At the PET-OMAD-S (machine-learned potential) level, tetragonal potassium azide ([100] axis strained uniaxially by -3%) shows an energy relative to the unstrained cell of 1.786 meV/atom and a uniaxial stress, positive in tension of -1.167 GPa. At the PBEsol level, Ba2Cr2OSe2F2 (I4/mmm) (remark: not the ground state) shows a lowest optical phonon at the zone centre (negative if imaginary) of 73.93 cm⁻¹. According to r²SCAN, Ga3InNAs3 (Amm2, #38) has a volume of 21.0 Å³/atom. According to rev-vdW-DF2, Sc3Y2GaN6 (P-6m2, #187) has a mean electron effective mass of 0.52 m_e.